## cubic GaP, Pd(Ga), charge -3, atom: P with 3 Ga at 2.30 Å and 1 Pd at 2.31 Å, 2.3 Å from the defect
r2SCAN meta-GGA results
P Bader charge q (ground state): -0.62 e
change in P Bader charge relative to the perfect crystal: 0.18 e

## polar orthorhombic (Pca21) Hf0.5Zr0.5O2 with La on 12.5% of the cation sites, Ti on 6.25% of the cation sites and compensating vacancies on 3.12% of the O sites, stress-free, one quasi-random Hf13Zr13La4Ti2O62 cell
r²SCAN+rVV10 results
remark: not checked against measurements
direction-averaged optical permittivity: 4.86

## α-Al2O3, Ti(i)
DD-RSH-CAM results
remark: a lower state may be missing; this method missed its lab check
lower limit of the stable charge states: -4 e

## 4H-SiC (P63mc), Be on C's site, 4H polytype, charge -1, spin 1/2, on the quasi-cubic site of C, about Cs symmetry, nucleus: Si with 4 C at 1.89 to 1.91 Å, 3.15 Å from the atom with the most spin
HSE06 hybrid DFT results
spin-up minus spin-down electron count in the atom's Voronoi cell: 0.004 electrons
PAW-sphere p spin population of the atom: 0.004 electrons

## AbbA BccB AbbA BaaB-stacked 4-layer GaS, stacking listed bottom to top, anions in uppercase
HSE06-D3(BJ) on r²SCAN+rVV10 geometries results
remark: not checked against measurements
out-of-plane potential difference (top minus bottom, in vacuum): 0.5 mV
out-of-plane dipole moment per unit area P_2D (positive upward): 0.004 pC/m

## non-crystalline In2O3, In atom (bonded to 6 O; 2.94 Å from the defect) at interstitial H (charge -1; as H on metal; nearest metals In at 1.7 Å, In at 2.2 Å, In at 2.6 Å, In at 2.8 Å and In at 2.9 Å)
HSE06 on r²SCAN geometries results
remark: such values missed their lab check, which had only other elements; a learned potential made the glass; usually not the lowest form at this charge
¹¹⁵In NQCC (C_Q): -138 MHz

## amorphous multicomponent oxide with In, Ga and Zn cations in a mole ratio of 10:1:1, O atom (bonded to 3 In and 1 Zn; 3.27 Å from the defect) at an O vacancy holding two H (charge +2; as one H on metal and a hydroxyl; the missing O was bonded to 2 Ga and 1 Zn; nearest metals Ga at 1.8 Å, Zn at 1.9 Å, Ga at 2.8 Å, Ga at 3.2 Å and In at 3.5 Å)
r2SCAN meta-GGA results
remark: such values missed their lab check; a learned potential made the glass
¹⁷O QCC (C_Q): 1.72 MHz
EFG asymmetry parameter η: 0.69

## Sc-for-Hf substitution in a freestanding 1T-phase HfS2 monolayer
r²SCAN+rVV10 results
remark: depends on the cell's size; such values missed their lab check
(+1/0) thermodynamic transition level above the valence band edge: -0.66 eV
(+1/0) thermodynamic transition level below the conduction band edge: 2.28 eV
ε(+1/0) − E_vac: -7.37 eV

## bare GeO2 rutile (110), etch step HF(g) → F (on 1 Ge) + H (on 1 O) (HF splitting its H-F bond, starting over Ge and O), 1.07 nm² slab model
r²SCAN+rVV10 results
remark: sensitive to the slab's thickness
ΔE_ZPE for forming the product from the separated reactants: 0.13 eV

## α-cristobalite SiO2(101) slab bearing 4.9 single silanols (≡Si-OH) per square nanometer of surface, band of the bend of OH bonded to Si (mixed with the Si-O stretch of OH bonded to Si; motion of the slab's own bonds; 2 modes per cell) at the reacting site before the step O-H* + SiMe2(NMe2)2 → O-SiMe2(NMe2)* + HNMe2, A_cell = 1.6 nm²
r²SCAN+rVV10 results
remark: such values missed their lab check in r2SCAN+rVV10
intensity-weighted average harmonic wavenumber: 982 1/cm

## a-Si3N4 with NH2 and NH surface densities of 4.3 and 4.3 nm⁻², band of the antisymmetric N-H stretch of weakly hydrogen-bonded NH2 bonded to Si (one mode per cell) at the reacting site after the step N-H* + HfCl4 → N-HfCl3* + HCl, A_cell = 1.2 nm²
rev-vdW-DF2 results
remark: such values missed their lab check in r2SCAN+rVV10; one small patch, and a learned potential made the glass; the product may have lower forms
wave number (harmonic): 3462 1/cm

## a bilayer of WSSe (Se-W-S from the bottom) on WSSe (S-W-Se from the bottom) in AbA BcB stacking, under a vertical pressure of 2 GPa, sites lettered from the bottom, anions in capitals
optB86b-vdW results
remark: not checked against measurements
out-of-plane potential difference (top minus bottom, in vacuum): -59.4 mV
frequency of the shearing vibration between rigid layers: 20.2 1/cm
rigid-layer breathing mode frequency: 35.8 1/cm
K-point splitting of the top two valence bands: 78 meV
average electrostatic potential at the top-layer atoms relative to the bottom-layer atoms: -56.4 mV

## Ba4Zr3O10 in the Ruddlesden-Popper structure, (001) film, +2% biaxial, Cmce, axes from the ideal Ruddlesden-Popper cell, labelled a ≤ b
GGA-PBEsol results
remark: the same calculation in PBEsol on the r2SCAN+rVV10 structure missed its lab check; its symmetry isn't settled
optical relative permittivity parallel to a: 4.72
b-axis optical permittivity: 4.72
ε^∞_cc: 4.78

## the reaction Ir(acac)(CO)2* → Ir(acac)(CO)* + CO* on Ir(100), acac: acetylacetonate
RPBE//rev-vdW-DF2 results
remark: this method puts whole depositions too far uphill
reaction energy for separately adsorbed reactants and products: -0.72 eV

## bare monoclinic HfO2(001), surface Hf atom (bonded to 4 O and H; 0.9 Å below the adsorbate-free surface's top heavy atom) beside intact adsorbed B2H6, coverage 0.95 per nm²
r²SCAN+rVV10 results
remark: the surface is metastable, as it has a lower form; at best metastable, as a reacted form is lower; a bond of the surface opens
minimum bond distance r_min(Hf–O): 1.90 Å
largest bond length d(Hf–O): 2.08 Å
bond length d(Hf-H): 2.20 Å

## amorphous La2Si2O7, reaction Si-O + CH3OH → Si-OCH3 + H-O of one molecule with one Si-O bond, lowest found in a search over such bonds
rev-vdW-DF2 on r²SCAN+rVV10 geometries results
remark: barely checked against measurements; a learned potential made the glass; probably about 0.2 eV too low, to judge by coupled cluster on molecules; the search is unsure in glasses with a metal; the molecule may have easier ways to react
transition-state energy relative to the gas-phase molecule and pristine glass: 0.08 eV